Crystal  Symmetry  Case  Functional  Volume [Å³/atom]
CaZrGeO5  C2/c  -0.8% biaxial strain in the (001) plane  CHGNet 0.3.0 (machine-learned potential)  13.9
Al₄P₃As  #115  -1% biaxial strain in the (001) plane  MACE-MPA-0 (machine-learned potential)  21.1